Simulation summary

r2SCAN+rVV10 run on cubic SrZrO3(110)/tetragonal HfO2(100) junction finished: work of separation = 2.02 J/m², shortest distance across = 2.00 Å, interface dipole = 0.0401 eV
r2SCAN+rVV10 run on BL Bi2Se3 finished: normal stiffness = 39.1 GPa/nm, shear stiffness = 17.7 GPa/nm, gap between the layers' outermost nuclei = 2.81 Å